Simulation summary

Calculations on ZnFeSnO₄ in P4₁22 with r2SCAN+U yield a Pugh's ratio B/G of 2.65, a longitudinal acoustic velocity of 6.28 km s⁻¹, a transverse speed of sound of 3.15 km s⁻¹, a vm of 3.53 km s⁻¹, a Debye temperature of 463 K and an amorphous limit of the lattice thermal conductivity of 1.4 W/mK.

Calculations on Cs2CuCl7 in I4/mmm with r2SCAN+rVV10 yield a Pugh's ratio B/G of 2.04, a longitudinal acoustic velocity of 3.02 km s⁻¹, a transverse speed of sound of 1.64 km s⁻¹, a vm of 1.83 km s⁻¹, a Debye temperature of 179 K and an amorphous limit of the lattice thermal conductivity of 0.38 W/mK.